Computed values

When Mg at the Σ3 (111)[1-10] symmetric tilt grain boundary (coherent twin) in fcc Ir (substituting for Ir, 5.21 solute atoms per nm²) is calculated with r2SCAN meta-GGA, the shortest Mg-Ir contact is 2.72 Å, the magnesium solute charge by Bader partitioning is 1.64 e and the solute-induced expansion normal to the boundary (relative to the clean boundary) is 0.01 Å.
We ran r2SCAN+rVV10 on rescaled rev-vdW-DF2 geometries on W(110) with subsurface interstitial F (F coverage 10.5 atoms/nm² (6 per cell), most weakly bound atom at its most stable subsurface site within 2.15 Å of the surface, the rest staying adsorbed) (remark: the same calculation in rev-vdW-DF2 missed its lab check on pure metals) and found that its ΔE relative to on-surface F is 5.27 eV.
When an O atom (bonded to 1 In and 3 Ga at 1.88 to 2.40 Å) in a-In–Ga–Zn–O with cation ratio In:Ga:Zn = 2:3:1 (melt-quench model no. 3, without defects) is calculated with r2SCAN meta-GGA (remark: such values missed their lab check; a learned potential made the glass), the ¹⁷O QCC (C_Q) is 3.25 MHz and the electric-field-gradient (EFG) asymmetry η is 0.57.
When a defect pair of tungsten on the hafnium site and a vacant oxygen site in baddeleyite-type HfO2 (charge +2, spin 1, on the O site with 3 Hf at a mean 2.08 Å, about C1 symmetry, nucleus: Hf with 7 O at 2.04 to 2.35 Å, 3.48 Å from the atom with the most spin) is calculated with DD-PBE0 on HSE06 geometries (remark: hardly checked against measurements for such a metal; the isotropic part lacks core polarization), the ¹⁷⁷Hf isotropic hyperfine parameter a_iso is 12.4 MHz and the ¹⁷⁷Hf anisotropic hyperfine parameter b (A∥ = a + 2b) is 0.57 MHz.
We ran r2SCAN on HSE06 geometries on S on Si's site in 4H-SiC (P63mc) (4H polytype, charge -1, spin 1/2, on the quasi-cubic site of Si, about Cs symmetry, nucleus: C with 4 Si at 1.88 to 1.89 Å, 2.96 Å from the atom with the most spin, mean of 2 alike) and found that its atomic spin population (Voronoi partitioning) is 0.011 electrons.
When gaseous RhF3 is calculated with ωB97X-D3(BJ), the μ is 2.52 D.
We ran scalar-relativistic r2SCAN on a pair of neutral Re and Tl atoms in vacuum (lowest electronic state identified) and found that its energy of the next electron configuration found above the lowest at 1.8 Å separation is 0.03 eV, its energy of the next electron configuration found above the lowest at 2 Å separation is 0.66 eV, its energy of the next electron configuration found above the lowest at 2.2 Å separation is 0.28 eV, its energy of the next electron configuration found above the lowest at 2.4 Å separation is 0.22 eV and its energy of the next electron configuration found above the lowest at 2.6 Å separation is 0.39 eV.
We ran r2SCAN meta-GGA on an O atom (bonded to 2 Ga and 1 Zn at 1.86 to 1.96 Å) (the higher in coupling of 2 such) in amorphous gallium zinc oxide with an atomic Ga:Zn ratio of 1:2 (melt-quench model no. 5, without defects) (remark: such values missed their lab check; a learned potential made the glass; the sign means little, as η is near 1) and found that its ¹⁷O QCC (C_Q) is 5.29 MHz and its electric-field-gradient (EFG) asymmetry η is 0.92.
When an ordered monolayer of the aminosilane C15H36N2Si (O-H* + R-SiMe2(NMe2) → O-SiMe2R* + HNMe2, R = 11-aminoundecyl) on α-Al2O3(0001) hydroxylated to 15.3 bridge-bonded OH per nm² (molecular coverage 2.04 nm⁻², 2 per periodic cell) is calculated with optB88-vdW on rev-vdW-DF2 geometries (remark: not checked against measurements), the reaction energy per molecule relative to the uncoated surface and gas-phase molecules (negative = favorable) is -1.55 eV.
We ran r2SCAN+rVV10 on the removal of one surface atom as AsH3(g) on H adsorbed on clean GaAs(110), coverage 13.3 nm⁻² (1.35 nm² surface cell) (remark: not checked against measurements; a rebuilt layer, which a real surface needn't reach; an upper bound) and found that its E_rem, lowest value among the sites found, any ligands sourced from the surface is 0.35 eV.
When the recoil ejection of Cl from the surface of initially bare cubic TaN(100), then modified (N replaced by 3 Cl: 5.2 per nm²) (momentum imparted along the outward normal to the topmost atom, Cl, held to the surface by 4 Cl-Ta bonds, 0.77 nm² surface cell at 0 K) is calculated with PBEsol on r2SCAN geometries (remark: not checked against measurements), the ΔE for removal of neutral Cl to infinity (all atoms frozen) is 4.92 eV.
When Li on Al's site in ScAl7N8 (Cm) (an ordered alloy, on the 2a site with 4 N neighbours at a mean 1.91 Å) is calculated with r2SCAN with HSE06 band edges (remark: the carriers may be the host's own; a charge may not be stable; the host's gap may be too narrow), the (+2/+1) thermodynamic transition level above the valence band edge is 0.53 eV and the (+2/+1) thermodynamic transition level below the conduction band edge is 4.81 eV.
We ran r2SCAN meta-GGA on substitutional Ti on Al sites at the Al3Sc(111)/TiN(111) interface (N-terminated TiN) (lowest-energy site, one solute atom per 0.87 nm², 1:4 surface unit cell match, twist angle 0°, TiN strain -3.4% and -3.4%) (remark: an idealized interface, with no sites tried inside the TiN) and found that its smallest Ti-N spacing around the Ti solute is 2.01 Å, its Hirshfeld magnetic moment of the Ti solute is 0.00 Bohr magnetons and its Voronoi cell volume of the Ti solute is 12.9 Å³.
When the etch step F2(g) → F (on a further Ge and a further Ge) + F (on the site's neighbour Ge), with the surface's Ge-Ge parted (the first reaction of F2 near the Si-Ge back bond of (*Ge)(*GeF)(*Si)SiF) on Si0.5Ge0.5(100)-2×1 with one F saturating the dangling bond of each dimer atom (near the site: one Ge that starts bonded to Si at 2.39, Ge at 2.44, Ge at 2.44 and Ge at 2.45 Å, 1.22 nm² cell) is calculated with r2SCAN+rVV10 (remark: one random arrangement of the alloy), the Δμz per cell (TS − initial surface, z pointing out of the surface) is -0.02 e Å, the Hirshfeld partial charge on the reacting germanium in the transition state is -0.02 e, the Hirshfeld partial charge on the reacting silicon in the transition state is 0.21 e and the change in outward dipole moment per cell from the initial surface to the adsorbed products is -0.03 e Å.
When vanadium on the germanium site in rutile GeO2 (charge 0, spin 1/2, about D2h symmetry, nucleus: Ge with 6 O at 1.87 to 1.91 Å, 3.44 Å from the atom with the most spin, mean of 4 alike) is calculated with r2SCAN on HSE06 geometries, the ⁷³Ge quadrupolar coupling constant is 16.5 MHz and the atomic spin population (Voronoi partitioning) is 0.000 electrons.
We ran r2SCAN meta-GGA on an O vacancy (charge +2) in amorphous InGaZnO4 of low density (5.24 g/cm³) (remark: not checked against measurements; a learned potential made the glass; with the core hole its sign may differ; some sites aren't minima in HSE06; most sites include a lasting rearrangement of the glass) and found that its 1σ scatter of initial-state O 1s core-level binding-energy shifts over 35 sites, each averaged over the O within 4 Å of the defect, with respect to the same atoms in the defect-free structure is 0.20 eV.